Simulation summary

SnPd12Sb3 (space group P4/mmm, tetragonal) | DFT (r2SCAN) | absorption cross section per unit volume of a small sphere in water from 400 to 700 nm: 14 μm²/μm³ | absorption cross section per unit volume of a small sphere in water from 700 to 1350 nm: 3.5 μm²/μm³
Pt6YSb (space group P4/mmm, tetragonal) | DFT (r2SCAN) | absorption cross section per unit volume of a small sphere in water from 400 to 700 nm: 9.9 μm²/μm³ | absorption cross section per unit volume of a small sphere in water from 700 to 1350 nm: 3.3 μm²/μm³
YbNiCu4 (space group F-43m) | DFT (r2SCAN) | absorption cross section per unit volume of a small sphere in water from 400 to 700 nm: 21 μm²/μm³ | absorption cross section per unit volume of a small sphere in water from 700 to 1350 nm: 4.3 μm²/μm³
PdAu2Bi (space group P4/mmm) | DFT (r2SCAN) | absorption cross section per unit volume of a small sphere in water from 400 to 700 nm: 14 μm²/μm³ | absorption cross section per unit volume of a small sphere in water from 700 to 1350 nm: 4.3 μm²/μm³
Sc6AuAl5 (space group Cmmm) | DFT (r2SCAN) | absorption cross section per unit volume of a small sphere in water from 400 to 700 nm: 16 μm²/μm³ | absorption cross section per unit volume of a small sphere in water from 700 to 1350 nm: 4.2 μm²/μm³
AuSc4PSe2 (space group P2/m, monoclinic) | DFT (r2SCAN) | absorption cross section per unit volume of a small sphere in water from 400 to 700 nm: 19 μm²/μm³ | absorption cross section per unit volume of a small sphere in water from 700 to 1350 nm: 12 μm²/μm³
Ca2CuGe3 (space group P6/mmm) | DFT (r2SCAN) | absorption cross section per unit volume of a small sphere in water from 400 to 700 nm: 8.9 μm²/μm³ | absorption cross section per unit volume of a small sphere in water from 700 to 1350 nm: 8.2 μm²/μm³
AgPdLa2Sb4 (space group P-4m2, tetragonal) | r²SCAN+rVV10 | absorption cross section per unit volume of a small sphere in water from 400 to 700 nm: 17 μm²/μm³ | absorption cross section per unit volume of a small sphere in water from 700 to 1350 nm: 8.7 μm²/μm³
Sc5Si2Bi2 (space group Cmce, orthorhombic) | DFT (r2SCAN) | absorption cross section per unit volume of a small sphere in water from 400 to 700 nm: 14 μm²/μm³ | absorption cross section per unit volume of a small sphere in water from 700 to 1350 nm: 5.1 μm²/μm³
Cu6Pd (space group R-3m, rhombohedral) | DFT (r2SCAN) | absorption cross section per unit volume of a small sphere in water from 400 to 700 nm: 24 μm²/μm³ | absorption cross section per unit volume of a small sphere in water from 700 to 1350 nm: 3.2 μm²/μm³
Mg2Pd5ZnSi2 (space group P4/mbm) | DFT (r2SCAN) | absorption cross section per unit volume of a small sphere in water from 400 to 700 nm: 26 μm²/μm³ | absorption cross section per unit volume of a small sphere in water from 700 to 1350 nm: 4.6 μm²/μm³
SnRu6Zr5 (space group Immm, orthorhombic) | DFT (r2SCAN) | absorption cross section per unit volume of a small sphere in water from 400 to 700 nm: 8.4 μm²/μm³ | absorption cross section per unit volume of a small sphere in water from 700 to 1350 nm: 3.6 μm²/μm³
CaPd2Bi (space group Pmmn) | DFT (r2SCAN) | absorption cross section per unit volume of a small sphere in water from 400 to 700 nm: 21 μm²/μm³ | absorption cross section per unit volume of a small sphere in water from 700 to 1350 nm: 7.5 μm²/μm³
Mo4W5 (space group C2/m, monoclinic) | DFT (r2SCAN) | absorption cross section per unit volume of a small sphere in water from 400 to 700 nm: 9.5 μm²/μm³ | absorption cross section per unit volume of a small sphere in water from 700 to 1350 nm: 5.2 μm²/μm³
Bi4Ba8O3 (space group I4/mmm, tetragonal) | r²SCAN+rVV10 | absorption cross section per unit volume of a small sphere in water from 400 to 700 nm: 8.6 μm²/μm³ | absorption cross section per unit volume of a small sphere in water from 700 to 1350 nm: 11 μm²/μm³
CaY2Cu2AgIn3 (space group Amm2) | DFT (r2SCAN) | absorption cross section per unit volume of a small sphere in water from 400 to 700 nm: 17 μm²/μm³ | absorption cross section per unit volume of a small sphere in water from 700 to 1350 nm: 5.0 μm²/μm³
Th3YP4 (space group Pm-3m, cubic) | DFT (r2SCAN) | absorption cross section per unit volume of a small sphere in water from 400 to 700 nm: 8.6 μm²/μm³ | absorption cross section per unit volume of a small sphere in water from 700 to 1350 nm: 22 μm²/μm³
Sc6P3TeS2 (space group C2/m, monoclinic) | DFT (r2SCAN) | absorption cross section per unit volume of a small sphere in water from 400 to 700 nm: 13 μm²/μm³ | absorption cross section per unit volume of a small sphere in water from 700 to 1350 nm: 16 μm²/μm³
ThPo2Cl2 (space group C2/m, monoclinic) | r²SCAN+rVV10 | absorption cross section per unit volume of a small sphere in water from 400 to 700 nm: 21 μm²/μm³ | absorption cross section per unit volume of a small sphere in water from 700 to 1350 nm: 5.4 μm²/μm³
InRh4Nb3 (space group Pmma, orthorhombic) | DFT (r2SCAN) | absorption cross section per unit volume of a small sphere in water from 400 to 700 nm: 11 μm²/μm³ | absorption cross section per unit volume of a small sphere in water from 700 to 1350 nm: 3.8 μm²/μm³
ScPtAg (space group Cmcm) | DFT (r2SCAN) | absorption cross section per unit volume of a small sphere in water from 400 to 700 nm: 20 μm²/μm³ | absorption cross section per unit volume of a small sphere in water from 700 to 1350 nm: 6.2 μm²/μm³
Pd3Y4Si (space group Pmm2, orthorhombic) | DFT (r2SCAN) | absorption cross section per unit volume of a small sphere in water from 400 to 700 nm: 22 μm²/μm³ | absorption cross section per unit volume of a small sphere in water from 700 to 1350 nm: 6.3 μm²/μm³
ZrCo4Sn (space group F-43m) | DFT (r2SCAN) | absorption cross section per unit volume of a small sphere in water from 400 to 700 nm: 12 μm²/μm³ | absorption cross section per unit volume of a small sphere in water from 700 to 1350 nm: 2.9 μm²/μm³
Mg5Rh3 (space group I4/mmm) | DFT (r2SCAN) | absorption cross section per unit volume of a small sphere in water from 400 to 700 nm: 26 μm²/μm³ | absorption cross section per unit volume of a small sphere in water from 700 to 1350 nm: 5.0 μm²/μm³
Ag2PtPd3 (space group P2_1/m, monoclinic) | DFT (r2SCAN) | absorption cross section per unit volume of a small sphere in water from 400 to 700 nm: 19 μm²/μm³ | absorption cross section per unit volume of a small sphere in water from 700 to 1350 nm: 4.0 μm²/μm³
CuRh6Ti5 (space group Immm, orthorhombic) | DFT (r2SCAN) | absorption cross section per unit volume of a small sphere in water from 400 to 700 nm: 8.3 μm²/μm³ | absorption cross section per unit volume of a small sphere in water from 700 to 1350 nm: 4.5 μm²/μm³
Ti2Ni3Ir3 (space group Pmmm) | DFT (r2SCAN) | absorption cross section per unit volume of a small sphere in water from 400 to 700 nm: 6.8 μm²/μm³ | absorption cross section per unit volume of a small sphere in water from 700 to 1350 nm: 2.9 μm²/μm³
CuIr5Sc6 (space group Immm, orthorhombic) | DFT (r2SCAN) | absorption cross section per unit volume of a small sphere in water from 400 to 700 nm: 23 μm²/μm³ | absorption cross section per unit volume of a small sphere in water from 700 to 1350 nm: 4.0 μm²/μm³
Zn2AgMgSr (space group Imm2, orthorhombic) | DFT (r2SCAN) | absorption cross section per unit volume of a small sphere in water from 400 to 700 nm: 27 μm²/μm³ | absorption cross section per unit volume of a small sphere in water from 700 to 1350 nm: 2.9 μm²/μm³
PdMo3N (space group Pm-3m, cubic) | DFT (r2SCAN) | absorption cross section per unit volume of a small sphere in water from 400 to 700 nm: 12 μm²/μm³ | absorption cross section per unit volume of a small sphere in water from 700 to 1350 nm: 4.0 μm²/μm³
ZnEu2P2 (space group Cmc2_1, orthorhombic) | DFT (r2SCAN) | absorption cross section per unit volume of a small sphere in water from 400 to 700 nm: 6.8 μm²/μm³ | absorption cross section per unit volume of a small sphere in water from 700 to 1350 nm: 5.6 μm²/μm³
Pd6La2As (space group R-3m, rhombohedral) | DFT (r2SCAN) | absorption cross section per unit volume of a small sphere in water from 400 to 700 nm: 15 μm²/μm³ | absorption cross section per unit volume of a small sphere in water from 700 to 1350 nm: 7.3 μm²/μm³